| compound | system | method | remark | classical barrier for electron capture at charge state +2 (configuration-coordinate diagram) [eV] | nonradiative electron capture barrier in the Marcus approximation, charge state +2 before capture [eV] | activation barrier for capture of a hole at charge +1, Marcus model [eV] |
|---|---|---|---|---|---|---|
| tetragonal germania | O vacancy defect (Vac<sub>O</sub>), spin-polarized, total moment 0 μB at charge state +2 and 1 μB at charge state +1 | HSE06 | one charge is never the lowest (negative U); from an extrapolated curve; such barriers missed their lab check, and real ones can be far lower | 0.00 | 0.01 | 0.46 |